First-principles data

compound, system, theory, maximum spin magnetic moment on a single atom [μB]
AlGeTe₃, "neutral Al-site vacancy in a sheet, calculated in a cell of 40 atoms", r2SCAN, 0.204